Computed values

| formula | system | functional | remark | ⁷¹Ga NMR quadrupolar coupling parameter C_Q [MHz] | asymmetry parameter η of the electric field gradient tensor |
|---|---|---|---|---|---|
| amorphous InGaZnO4 (cooled at 3 K/ps) | Ga atom (bonded to 4 O; 2.32 Å from the defect) at interstitial H (charge +1; as a hydroxyl; nearest metals Ga at 2.3 Å, Zn at 2.4 Å, Zn at 2.5 Å, Ga at 2.6 Å and Zn at 3.2 Å) | r2SCAN | such values missed their lab check; a learned potential made the glass | 11.1 | 0.86 |